First-principles data

CaPbTe$_2$ [P4/mmm], neutral Pb$_{\mathrm{Ca}}$ center, 32-atom supercell, elemental reference states
functional: WC
remark: doubtful: it includes the strain energy of another functional's geometry
E$_f$: 2.69 eV

CrNbC$_2$ [P$\bar{6}$m2], (11$\bar{2}$0) slab, d$_{slab}$ = 5.8 Å
functional: r²SCAN
remark: doubtful
work function φ: 3.79 eV